Relaxed structures from a DFT study of interstitial O near the interface of orthorhombic Hf0.5Zr0.5O2(100) on amorphous Al2O3

They can include metastable forms and reference structures, such as a clean host or a free molecule. Learned potentials proposed many of the starting structures, and made any amorphous part.

A periodic cell (Al54Hf25O182Zr25), relaxed in r2SCAN:
286
Lattice="11.3069 0 0 0.0483 11.343 0 0 0 24.4208" pbc="T T T"
O 7.105 3.964 0.043
O 6.196 1.594 0.082
O 3.611 8.186 0.104
O 7.508 8.707 0.116
O 4.479 10.776 0.086
O 1.39 3.412 0.164
O 4.687 4.482 0.21
O 8.615 6.127 0.156
O 10.07 10.091 0.373
O 8.966 2.18 0.482
O 11.123 6.457 0.507
O 1.804 10.991 0.515
Zr 6.414 11.095 0.935
Zr 4.133 6.389 1.045
Zr 1.902 1.649 1.137
Zr 8.857 4.26 1.144
Zr 11.085 8.329 1.22
Hf 5.534 3.042 1.449
Hf 1.066 5.07 1.41
Hf 9.859 0.624 1.54
Hf 7.535 7.218 1.5
Hf 3.24 9.735 1.453
O 3.781 1.822 1.791
O 8.158 10.949 1.959
O 10.643 4.036 2.063
O 1.535 8.597 2.055
O 5.918 6.164 2.223
O 9.43 7.924 2.409
O 0.397 1.138 2.49
O 2.785 5.637 2.517
O 5.079 10.21 2.458
O 7.3 3.411 2.558
O 6.057 1.214 2.694
O 3.852 7.998 2.721
O 1.62 3.392 2.773
O 8.358 5.674 2.791
O 10.561 10.272 2.849
O 0.36 6.4 3.095
O 7.081 8.539 3.104
O 2.627 10.944 3.11
O 9.377 1.76 3.212
O 4.865 3.935 3.209
Zr 4.339 0.641 3.714
Zr 8.792 9.659 3.703
Zr 11.132 2.892 3.779
Zr 2.094 7.435 3.781
Zr 6.582 5.127 3.861
Hf 7.543 1.844 4.074
Hf 3.058 4.083 4.098
Hf 9.868 6.374 4.073
Hf 5.311 8.655 4.079
Hf 0.783 10.902 4.089
O 3.156 2.021 4.611
O 0.927 8.866 4.639
O 7.701 11.113 4.621
O 9.977 4.336 4.654
O 5.426 6.61 4.692
O 0.124 1.282 5.129
O 2.395 5.821 5.121
O 9.193 8.098 5.082
O 4.664 10.388 5.099
O 6.921 3.531 5.19
O 5.789 1.298 5.364
O 1.29 3.554 5.393
O 8.075 5.839 5.39
O 3.533 8.123 5.36
O 10.343 10.374 5.43
O 8.819 2.016 5.835
O 4.327 4.281 5.835
O 11.11 6.565 5.807
O 6.602 8.849 5.811
O 2.059 11.091 5.82
Zr 1.932 1.795 6.401
Zr 8.736 4.084 6.418
Zr 4.204 6.35 6.389
Zr 10.967 8.636 6.413
Zr 6.502 10.901 6.39
Hf 9.956 0.603 6.738
Hf 5.475 2.863 6.744
Hf 0.949 5.142 6.715
Hf 7.745 7.425 6.725
Hf 3.212 9.703 6.701
O 3.772 1.688 7.271
O 10.572 3.995 7.299
O 6.05 6.29 7.271
O 1.499 8.588 7.286
O 8.297 10.816 7.325
O 0.446 1.096 7.742
O 2.719 5.637 7.72
O 7.244 3.415 7.778
O 9.489 7.947 7.754
O 5.007 10.187 7.752
O 3.832 7.931 7.945
O 6.123 1.154 8.046
O 1.599 3.381 8.036
O 8.417 5.671 7.998
O 10.622 10.202 8.054
O 0.364 6.292 8.44
O 9.397 1.787 8.48
O 4.884 3.949 8.485
O 7.135 8.541 8.506
O 2.675 10.781 8.493
Zr 6.597 5.143 9.037
Zr 2.081 7.378 9.017
Zr 4.369 0.577 9.053
Zr 11.117 2.847 9.06
Zr 8.799 9.716 9.164
Hf 9.877 6.349 9.339
Hf 5.268 8.566 9.256
Hf 0.81 10.812 9.294
Hf 7.604 1.895 9.404
Hf 3.077 4.024 9.355
O 5.259 6.47 9.78
O 3.157 1.966 9.885
O 0.929 8.82 9.918
O 10.053 4.332 9.978
O 7.711 11.288 9.957
O 0.187 1.166 10.333
O 2.388 5.733 10.259
O 6.959 3.581 10.416
O 9.371 8.027 10.384
O 4.883 10.301 10.459
O 8.068 5.824 10.574
O 3.511 8.094 10.627
O 1.308 3.47 10.717
O 10.27 10.413 10.667
O 5.663 1.409 10.757
O 6.417 8.274 11.007
O 8.884 2.033 11.184
O 4.293 4.236 11.205
O 11.149 6.579 11.212
O 7.45 9.272 11.179
O 2.196 10.926 11.165
Zr 1.906 1.556 11.534
Zr 4.136 6.293 11.615
Zr 8.677 4.123 11.687
Zr 11.077 8.732 11.656
Zr 6.52 11.086 11.774
Hf 0.872 5.062 11.909
Hf 7.93 7.299 12.022
Hf 3.473 9.582 12.094
Hf 10.04 0.622 12.21
Hf 5.367 2.867 12.231
O 5.936 6.483 12.48
O 10.518 4.102 12.642
O 3.458 1.989 12.743
O 2.423 5.948 12.761
O 1.548 8.531 12.786
O 8.469 10.826 12.82
O 0.436 1.641 12.967
O 7.13 3.506 13.029
O 9.66 8.122 13.142
O 5.238 10.052 13.137
O 11.171 10.362 13.088
O 8.475 5.707 13.191
O 6.232 1.113 13.282
O 3.917 7.779 13.39
O 7.331 8.245 13.794
O 9.451 2.005 13.91
O 1.41 3.892 13.924
O 2.897 10.442 13.89
Al 11.005 2.987 13.964
Al 2.156 7.193 14.042
Al 5.666 7.592 13.971
O 4.438 3.787 14.143
Al 8.631 9.511 14.072
Al 2.911 2.88 14.183
Al 1.233 9.917 14.182
Al 7.914 2.7 14.377
O 0.33 6.384 14.468
Al 10.179 7.355 14.74
Al 7.748 5.666 14.804
Al 6.417 0.354 14.87
O 5.989 6.013 14.927
Al 4.248 9.96 14.994
Al 4.492 5.123 15.246
O 1.625 8.43 15.286
O 7.741 10.514 15.29
Al 0.995 4.983 15.408
O 2.809 5.844 15.362
O 10.034 9.055 15.396
O 8.146 4.089 15.477
O 5.292 8.508 15.472
O 7.036 1.809 15.563
O 2.358 2.087 15.551
O 10.849 3.866 15.611
O 0.787 10.972 15.627
O 5.018 0.004 15.805
O 8.929 6.612 15.764
Al 1.651 0.899 16.514
O 3.264 9.943 16.517
Al 11.022 9.961 16.575
Al 9.428 3.943 16.709
O 4.441 4.843 16.992
Al 6.124 8.142 17.009
Al 2.236 8.65 16.95
Al 8.215 10.289 16.975
Al 7.358 1.992 17.247
O 1.19 5.254 17.227
O 7.861 8.617 17.348
O 9.106 2.304 17.355
O 9.821 10.88 17.444
Al 2.942 5.676 17.497
O 6.645 6.456 17.474
Al 4.348 11.015 17.489
Al 8.569 6.882 17.69
O 7.3 0.283 17.762
O 0.461 1.376 17.761
O 3.127 7.397 17.775
O 0.737 9.179 17.803
O 2.795 0.643 17.858
Al 5.943 4.853 17.941
O 5.357 9.431 17.916
O 6.46 3.213 17.973
O 9.02 5.076 18.006
Al 10.113 1.145 18.289
O 10.343 7.168 18.26
Al 0.231 5.872 18.599
O 5.061 0.287 19.021
Al 1.645 1.107 19.17
O 3.12 5.369 19.317
Al 0.051 8.355 19.299
Al 6.904 0.111 19.469
O 1.232 7.025 19.484
Al 5.011 9.25 19.606
O 1.69 2.865 19.74
O 5.848 4.955 19.701
O 7.997 6.815 19.726
O 10.225 2.136 19.811
O 10.875 4.763 19.794
Al 3.074 7.265 19.768
O 3.23 9.226 19.837
O 5.005 7.51 19.876
O 8.822 0.2 19.961
Al 9.057 5.146 19.968
O 0.526 11.196 19.965
O 9.832 8.913 20.139
Al 3.07 3.896 20.245
O 4.457 2.835 20.319
O 8.128 3.712 20.318
Al 6.315 6.478 20.344
Al 4.431 1.085 20.447
O 6.833 1.625 20.373
Al 0.106 3.229 20.427
O 6.445 10.02 20.358
O 2.75 0.565 20.517
Al 6.284 3.377 20.456
Al 8.619 1.996 20.639
Al 2.057 10.257 20.744
Al 10.261 10.596 20.662
O 0.824 8.959 20.973
Al 8.912 7.706 21.149
O 9.32 6 21.579
O 3.041 7.189 21.8
O 2.53 4.308 21.938
O 5.001 0.303 21.961
O 7.746 8.714 22.047
O 0.229 2.78 22.133
O 6.421 6.267 22.082
Al 6.323 10.309 22.106
O 6.231 3.519 22.274
O 8.744 2.066 22.405
O 0.47 6.362 22.435
Al 0.277 8.12 22.408
O 2.781 10.111 22.416
O 10.288 10.588 22.41
Al 2.131 5.915 22.637
O 5.297 8.908 22.556
Al 3.594 8.569 22.799
Al 1.806 2.996 22.921
O 9.872 8.001 22.904
Al 3.641 0.151 23.106
Al 6.587 7.789 23.115
Al 10.059 6.008 23.297
O 2.738 1.612 23.391
Al 7.288 2.492 23.387
Al 10.189 2.478 23.42
Al 6.047 4.981 23.394
Al 8.843 9.595 23.406
O 7.437 10.888 23.376
O 10.034 4.232 23.777
O 0.814 8.949 23.829
Al 0.245 10.69 23.818
O 11.143 1.108 24.234
O 5.913 6.692 24.334
O 2.409 5.842 24.369

A periodic cell (Al54Hf25O182Zr25), relaxed in r2SCAN:
286
Lattice="11.3069 0 0 0.0483 11.343 0 0 0 24.4208" pbc="T T T"
O 7.104 3.964 0.043
O 6.195 1.593 0.082
O 3.61 8.186 0.104
O 7.508 8.706 0.116
O 4.479 10.775 0.086
O 1.39 3.411 0.164
O 4.687 4.482 0.21
O 8.615 6.126 0.155
O 10.07 10.09 0.373
O 8.966 2.179 0.482
O 11.123 6.456 0.507
O 1.804 10.991 0.515
Zr 6.413 11.095 0.936
Zr 4.133 6.388 1.046
Zr 1.902 1.649 1.137
Zr 8.857 4.259 1.145
Zr 11.085 8.327 1.22
Hf 5.534 3.042 1.45
Hf 1.066 5.07 1.41
Hf 9.858 0.623 1.54
Hf 7.534 7.217 1.5
Hf 3.24 9.734 1.453
O 3.781 1.821 1.791
O 8.158 10.948 1.958
O 10.643 4.035 2.062
O 1.534 8.597 2.055
O 5.918 6.164 2.223
O 9.43 7.923 2.409
O 0.397 1.138 2.49
O 2.784 5.637 2.517
O 5.078 10.21 2.458
O 7.3 3.41 2.558
O 6.057 1.214 2.694
O 3.852 7.997 2.721
O 1.62 3.391 2.774
O 8.358 5.674 2.791
O 10.56 10.272 2.849
O 0.359 6.401 3.094
O 7.081 8.539 3.103
O 2.627 10.944 3.11
O 9.376 1.76 3.211
O 4.865 3.935 3.21
Zr 4.339 0.641 3.714
Zr 8.791 9.659 3.703
Zr 11.132 2.892 3.779
Zr 2.094 7.435 3.781
Zr 6.582 5.127 3.862
Hf 7.543 1.844 4.074
Hf 3.058 4.082 4.099
Hf 9.868 6.374 4.073
Hf 5.31 8.655 4.079
Hf 0.783 10.902 4.089
O 3.156 2.021 4.612
O 0.927 8.866 4.639
O 7.701 11.113 4.621
O 9.977 4.336 4.655
O 5.426 6.61 4.692
O 0.124 1.281 5.129
O 2.395 5.821 5.121
O 9.193 8.097 5.082
O 4.663 10.388 5.099
O 6.92 3.531 5.191
O 5.789 1.298 5.365
O 1.29 3.554 5.393
O 8.075 5.839 5.39
O 3.533 8.122 5.36
O 10.343 10.373 5.43
O 8.819 2.016 5.835
O 4.326 4.281 5.836
O 11.11 6.565 5.807
O 6.601 8.849 5.811
O 2.059 11.091 5.82
Zr 1.932 1.795 6.401
Zr 8.736 4.084 6.418
Zr 4.204 6.35 6.389
Zr 10.967 8.635 6.413
Zr 6.502 10.901 6.39
Hf 9.956 0.603 6.738
Hf 5.474 2.862 6.744
Hf 0.949 5.141 6.715
Hf 7.745 7.425 6.725
Hf 3.212 9.703 6.701
O 3.771 1.688 7.271
O 10.571 3.994 7.3
O 6.05 6.289 7.271
O 1.499 8.588 7.286
O 8.296 10.816 7.325
O 0.445 1.096 7.742
O 2.719 5.637 7.72
O 7.244 3.415 7.778
O 9.489 7.947 7.754
O 5.007 10.187 7.752
O 3.832 7.931 7.945
O 6.123 1.154 8.046
O 1.599 3.381 8.036
O 8.416 5.671 7.999
O 10.622 10.202 8.055
O 0.363 6.291 8.44
O 9.396 1.786 8.48
O 4.883 3.949 8.485
O 7.135 8.541 8.506
O 2.675 10.781 8.493
Zr 6.597 5.143 9.038
Zr 2.08 7.377 9.017
Zr 4.369 0.576 9.053
Zr 11.117 2.846 9.06
Zr 8.798 9.715 9.164
Hf 9.877 6.349 9.339
Hf 5.268 8.565 9.256
Hf 0.81 10.812 9.294
Hf 7.603 1.895 9.404
Hf 3.077 4.024 9.355
O 5.259 6.469 9.78
O 3.157 1.966 9.885
O 0.929 8.82 9.918
O 10.053 4.332 9.979
O 7.711 11.288 9.957
O 0.186 1.166 10.333
O 2.388 5.733 10.259
O 6.959 3.581 10.417
O 9.371 8.027 10.384
O 4.882 10.3 10.459
O 8.068 5.824 10.574
O 3.51 8.094 10.628
O 1.308 3.47 10.718
O 10.269 10.412 10.667
O 5.663 1.409 10.756
O 6.417 8.273 11.007
O 8.884 2.033 11.184
O 4.293 4.236 11.205
O 11.148 6.578 11.212
O 7.449 9.271 11.179
O 2.196 10.925 11.165
Zr 1.905 1.556 11.533
Zr 4.136 6.292 11.615
Zr 8.677 4.122 11.687
Zr 11.077 8.731 11.656
Zr 6.519 11.085 11.774
Hf 0.872 5.061 11.909
Hf 7.929 7.298 12.022
Hf 3.473 9.581 12.094
Hf 10.04 0.622 12.209
Hf 5.367 2.866 12.231
O 5.936 6.483 12.481
O 10.518 4.102 12.642
O 3.458 1.989 12.743
O 2.422 5.947 12.761
O 1.548 8.531 12.786
O 8.468 10.826 12.82
O 0.435 1.64 12.967
O 7.13 3.505 13.029
O 9.66 8.122 13.142
O 5.238 10.051 13.137
O 11.17 10.362 13.089
O 8.475 5.707 13.192
O 6.231 1.112 13.282
O 3.917 7.778 13.39
O 7.331 8.244 13.794
O 9.451 2.005 13.91
O 1.41 3.891 13.925
O 2.897 10.441 13.89
Al 11.005 2.986 13.964
Al 2.156 7.193 14.042
Al 5.666 7.592 13.972
O 4.438 3.785 14.143
Al 8.631 9.51 14.073
Al 2.911 2.879 14.183
Al 1.233 9.917 14.182
Al 7.914 2.701 14.377
O 0.33 6.384 14.468
Al 10.179 7.354 14.74
Al 7.748 5.666 14.805
Al 6.417 0.354 14.87
O 5.989 6.013 14.927
Al 4.248 9.96 14.995
Al 4.492 5.122 15.246
O 1.624 8.43 15.286
O 7.741 10.514 15.29
Al 0.994 4.983 15.408
O 2.809 5.844 15.363
O 10.034 9.055 15.396
O 8.146 4.089 15.477
O 5.291 8.508 15.472
O 7.036 1.808 15.563
O 2.357 2.087 15.55
O 10.849 3.866 15.611
O 0.786 10.972 15.627
O 5.018 0.003 15.805
O 8.929 6.612 15.764
Al 1.651 0.899 16.514
O 3.263 9.943 16.517
Al 11.022 9.961 16.575
Al 9.428 3.943 16.71
O 4.441 4.842 16.992
Al 6.124 8.142 17.009
Al 2.236 8.649 16.95
Al 8.215 10.289 16.975
Al 7.358 1.991 17.247
O 1.19 5.253 17.227
O 7.861 8.616 17.348
O 9.106 2.304 17.355
O 9.821 10.88 17.444
Al 2.942 5.675 17.496
O 6.645 6.455 17.473
Al 4.348 11.015 17.489
Al 8.568 6.881 17.69
O 7.3 0.283 17.762
O 0.46 1.376 17.761
O 3.127 7.396 17.775
O 0.737 9.179 17.803
O 2.795 0.643 17.858
Al 5.943 4.853 17.941
O 5.357 9.431 17.917
O 6.46 3.213 17.972
O 9.019 5.075 18.006
Al 10.113 1.145 18.289
O 10.343 7.167 18.26
Al 0.231 5.872 18.599
O 5.06 0.287 19.021
Al 1.645 1.106 19.17
O 3.12 5.369 19.316
Al 0.051 8.355 19.299
Al 6.903 0.111 19.469
O 1.232 7.025 19.484
Al 5.011 9.25 19.606
O 1.689 2.865 19.74
O 5.848 4.954 19.701
O 7.997 6.815 19.726
O 10.225 2.136 19.811
O 10.875 4.762 19.794
Al 3.074 7.264 19.768
O 3.23 9.225 19.837
O 5.005 7.509 19.875
O 8.822 0.2 19.96
Al 9.057 5.145 19.967
O 0.526 11.196 19.965
O 9.831 8.913 20.139
Al 3.07 3.896 20.245
O 4.457 2.834 20.319
O 8.128 3.712 20.318
Al 6.315 6.478 20.344
Al 4.431 1.084 20.447
O 6.833 1.625 20.373
Al 0.106 3.229 20.427
O 6.445 10.02 20.357
O 2.75 0.565 20.517
Al 6.283 3.377 20.456
Al 8.619 1.995 20.639
Al 2.057 10.256 20.744
Al 10.261 10.596 20.662
O 0.824 8.959 20.973
Al 8.912 7.706 21.149
O 9.32 5.999 21.578
O 3.041 7.188 21.8
O 2.53 4.308 21.938
O 5 0.303 21.961
O 7.746 8.713 22.047
O 0.229 2.779 22.133
O 6.421 6.266 22.082
Al 6.323 10.309 22.106
O 6.231 3.519 22.274
O 8.744 2.066 22.405
O 0.469 6.361 22.435
Al 0.277 8.119 22.408
O 2.781 10.11 22.415
O 10.288 10.587 22.41
Al 2.131 5.915 22.637
O 5.297 8.907 22.555
Al 3.593 8.568 22.799
Al 1.806 2.996 22.921
O 9.872 8 22.904
Al 3.641 0.15 23.106
Al 6.586 7.789 23.115
Al 10.059 6.008 23.296
O 2.738 1.612 23.391
Al 7.289 2.492 23.388
Al 10.189 2.478 23.42
Al 6.047 4.981 23.394
Al 8.843 9.594 23.407
O 7.437 10.887 23.377
O 10.033 4.231 23.777
O 0.814 8.948 23.829
Al 0.245 10.69 23.818
O 11.142 1.108 24.234
O 5.913 6.692 24.334
O 2.409 5.842 24.368

A periodic cell (Al54Hf25O182Zr25, charge +1, net moment 1 μB), relaxed in r2SCAN:
286
Lattice="11.3069 0 0 0.0483 11.343 0 0 0 24.4208" pbc="T T T"
O 7.112 3.963 0.043
O 6.206 1.591 0.085
O 8.618 6.132 0.149
O 3.621 8.186 0.102
O 7.5 8.719 0.12
O 4.494 10.773 0.09
O 1.392 3.415 0.165
O 4.694 4.482 0.218
O 10.078 10.094 0.37
O 8.986 2.18 0.486
O 11.129 6.46 0.511
O 1.82 10.99 0.518
Zr 6.432 11.087 0.933
Zr 4.142 6.388 1.044
Zr 1.915 1.654 1.134
Zr 8.869 4.26 1.138
Zr 11.1 8.335 1.221
Hf 5.546 3.038 1.45
Hf 1.074 5.074 1.409
Hf 9.877 0.622 1.537
Hf 7.546 7.22 1.496
Hf 3.255 9.731 1.454
O 3.793 1.815 1.801
O 8.177 10.948 1.965
O 10.653 4.036 2.067
O 1.554 8.587 2.055
O 5.933 6.165 2.224
O 9.445 7.92 2.408
O 0.417 1.133 2.491
O 2.799 5.633 2.518
O 5.095 10.205 2.466
O 7.316 3.405 2.557
O 6.073 1.209 2.694
O 3.873 7.991 2.724
O 1.636 3.389 2.775
O 8.374 5.67 2.788
O 10.59 10.26 2.841
O 0.379 6.393 3.1
O 7.102 8.535 3.11
O 2.651 10.929 3.12
O 9.398 1.753 3.216
O 4.882 3.93 3.213
Zr 4.359 0.633 3.712
Zr 8.816 9.656 3.697
Zr 11.152 2.887 3.774
Zr 2.12 7.419 3.777
Zr 6.597 5.12 3.855
Hf 7.561 1.835 4.065
Hf 3.076 4.075 4.101
Hf 9.885 6.363 4.065
Hf 5.332 8.645 4.08
Hf 0.811 10.891 4.085
O 3.175 2.009 4.62
O 0.945 8.852 4.635
O 7.718 11.106 4.622
O 10.005 4.331 4.663
O 5.449 6.605 4.698
O 0.153 1.268 5.13
O 2.417 5.81 5.121
O 9.221 8.088 5.086
O 4.695 10.379 5.122
O 6.943 3.522 5.191
O 5.804 1.294 5.365
O 1.31 3.539 5.4
O 8.095 5.827 5.384
O 3.558 8.114 5.373
O 10.361 10.365 5.414
O 8.844 2.011 5.831
O 4.35 4.272 5.84
O 11.13 6.554 5.81
O 6.625 8.837 5.816
O 2.091 11.064 5.837
Zr 1.962 1.773 6.397
Zr 8.749 4.075 6.41
Zr 4.231 6.348 6.397
Zr 11.014 8.621 6.38
Zr 6.514 10.893 6.381
Hf 9.992 0.607 6.708
Hf 5.506 2.861 6.741
Hf 0.964 5.126 6.711
Hf 7.77 7.412 6.71
Hf 3.277 9.684 6.728
O 3.8 1.692 7.296
O 10.579 3.968 7.315
O 6.087 6.247 7.265
O 1.553 8.554 7.276
O 8.331 10.799 7.302
O 0.462 1.091 7.743
O 2.731 5.638 7.703
O 7.273 3.392 7.786
O 9.531 7.941 7.761
O 5.065 10.177 7.803
O 6.165 1.13 8.035
O 1.606 3.36 8.037
O 8.462 5.655 7.999
O 3.925 7.93 7.996
O 10.679 10.184 8.01
O 9.402 1.73 8.496
O 4.905 3.962 8.485
O 0.38 6.272 8.451
O 7.182 8.485 8.492
O 2.703 10.77 8.5
Zr 4.407 0.547 9.041
Zr 6.627 5.15 9.013
Zr 2.127 7.38 8.973
Zr 8.881 9.715 9.049
Zr 11.112 2.838 9.054
Hf 3.098 3.961 9.336
Hf 9.897 6.379 9.339
Hf 0.839 10.817 9.284
Hf 7.604 1.835 9.428
Hf 5.394 8.536 9.41
O 3.173 1.918 9.905
O 5.346 6.492 9.86
O 0.938 8.795 9.899
O 10.094 4.362 10.037
O 7.703 11.129 9.98
O 2.418 5.702 10.22
O 0.2 1.167 10.321
O 6.99 3.576 10.384
O 9.345 8.127 10.409
O 4.77 10.29 10.528
O 8.072 5.9 10.562
O 3.498 8.049 10.65
O 10.32 10.431 10.623
O 5.742 1.327 10.72
O 1.297 3.449 10.715
O 6.756 8.79 11.096
O 8.897 2.005 11.166
O 4.247 4.13 11.185
O 11.084 6.596 11.209
O 2.124 10.884 11.194
Zr 1.904 1.536 11.532
Zr 3.933 6.203 11.594
Zr 11.12 8.768 11.642
Zr 8.608 4.152 11.665
Zr 6.54 10.831 11.713
Hf 0.713 4.993 11.885
Hf 8.071 7.452 11.957
Hf 3.396 9.519 12.108
Hf 10.04 0.612 12.169
Hf 5.354 2.718 12.218
O 5.993 6.834 12.274
O 10.409 4.08 12.717
O 5.713 5.545 12.66
O 2.246 5.934 12.711
O 8.463 10.661 12.704
O 3.44 1.948 12.774
O 1.548 8.531 12.795
O 0.414 1.632 12.935
O 7.154 3.3 12.983
O 8.324 5.735 13.11
O 11.154 10.358 13.104
O 6.07 0.87 13.211
O 9.727 8.103 13.154
O 5.215 9.728 13.22
O 3.867 7.61 13.384
O 7.399 8.256 13.811
O 1.365 3.871 13.902
Al 5.623 7.959 13.92
O 2.89 10.446 13.899
O 9.47 1.904 13.956
Al 10.993 2.936 13.993
Al 2.106 7.15 14.061
Al 8.684 9.525 14.101
Al 2.893 2.888 14.189
O 4.423 3.777 14.158
Al 1.216 9.936 14.209
Al 7.983 2.709 14.393
O 0.314 6.378 14.512
Al 7.73 5.751 14.775
O 5.947 6.123 14.786
Al 10.211 7.384 14.784
Al 6.388 0.346 14.857
Al 4.18 9.999 15.066
Al 4.464 5.182 15.184
O 2.761 5.825 15.321
O 1.621 8.441 15.288
O 7.751 10.543 15.267
O 8.139 4.145 15.425
Al 0.974 4.952 15.415
O 10.043 9.084 15.408
O 7.007 1.821 15.497
O 5.229 8.547 15.533
O 2.295 2.121 15.555
O 10.829 3.842 15.624
O 0.775 10.996 15.637
O 8.93 6.641 15.749
O 4.999 0.02 15.827
Al 1.624 0.93 16.539
O 3.211 9.987 16.568
Al 11.008 10.004 16.602
Al 9.395 3.962 16.703
O 4.443 4.911 16.938
Al 6.092 8.162 17.043
Al 2.209 8.66 16.967
Al 8.188 10.308 16.97
Al 7.317 1.994 17.199
O 1.185 5.249 17.227
O 9.063 2.317 17.328
O 7.834 8.634 17.34
O 6.638 6.457 17.393
O 9.786 10.903 17.442
Al 2.933 5.682 17.496
Al 4.323 11.051 17.527
O 7.259 0.298 17.74
Al 8.559 6.899 17.684
O 0.424 1.372 17.78
O 3.116 7.406 17.761
O 0.715 9.198 17.813
O 2.782 0.702 17.872
O 6.423 3.225 17.9
Al 5.928 4.864 17.909
O 5.335 9.463 17.939
O 8.993 5.093 17.994
O 10.334 7.178 18.25
Al 10.066 1.167 18.299
Al 0.224 5.883 18.592
O 5.046 0.321 19.038
Al 1.621 1.125 19.189
O 3.122 5.377 19.307
Al 0.04 8.364 19.306
Al 6.884 0.139 19.46
O 1.227 7.036 19.471
Al 5.005 9.264 19.629
O 1.674 2.886 19.739
O 5.848 4.964 19.669
O 7.978 6.831 19.704
O 10.205 2.176 19.804
O 10.858 4.783 19.786
Al 3.066 7.275 19.77
O 3.222 9.235 19.845
O 8.823 0.232 19.926
O 5.004 7.516 19.854
Al 9.043 5.163 19.959
O 0.517 11.209 19.983
O 9.817 8.93 20.132
Al 3.057 3.909 20.246
O 4.448 2.855 20.328
O 8.107 3.738 20.314
Al 6.304 6.48 20.342
O 6.827 1.65 20.367
Al 0.094 3.254 20.43
O 6.447 10.044 20.356
O 2.735 0.58 20.529
Al 4.413 1.106 20.467
Al 6.268 3.398 20.468
Al 8.607 2.026 20.636
Al 10.246 10.614 20.659
Al 2.046 10.267 20.753
O 0.816 8.961 20.97
Al 8.902 7.722 21.143
O 9.307 6.017 21.567
O 3.036 7.193 21.794
O 2.522 4.316 21.937
O 4.997 0.314 21.968
O 7.738 8.721 22.046
O 0.227 2.785 22.131
O 6.41 6.27 22.076
Al 6.322 10.32 22.107
O 6.222 3.529 22.279
O 8.74 2.078 22.402
O 0.464 6.365 22.432
Al 0.272 8.123 22.406
O 2.776 10.118 22.42
O 10.278 10.595 22.407
O 5.291 8.913 22.539
Al 2.127 5.921 22.639
Al 3.588 8.573 22.798
Al 1.804 3 22.92
O 9.868 8.008 22.901
Al 3.641 0.152 23.118
Al 6.58 7.797 23.112
Al 10.055 6.016 23.291
O 2.744 1.62 23.395
Al 7.283 2.496 23.383
Al 10.191 2.479 23.418
Al 6.05 4.987 23.401
Al 8.846 9.601 23.404
O 7.442 10.895 23.373
O 10.035 4.237 23.77
O 0.818 8.952 23.824
Al 0.252 10.693 23.812
O 11.156 1.109 24.227
O 5.92 6.693 24.333
O 2.415 5.848 24.368
